DFT results

## pristine monoclinic HfO2(001), surface Hf atom (bonded to 6 O, and to Cl of the adsorbate; 0.6 Å below the adsorbate-free surface's top heavy atom) beside intact adsorbed MoO2Cl2, 0.95 nm⁻² coverage
HSE06 ΔSCF on r2SCAN+rVV10 geometries results
remark: its lab check passed, but had no case like this; the surface is metastable, as it has a lower form; partly dissociated, with a bond stretched by over 18%; at best metastable, as a reacted form is lower; a bond of the surface opens; less sure for a transition metal in a compound
Hf 4f7/2 core-level shift with respect to the substrate line: 0.08 eV